Within DFT-r2SCAN, Y7FeAl24O48 in C2 is found to have an atomic volume of 10.6 Å³ per atom.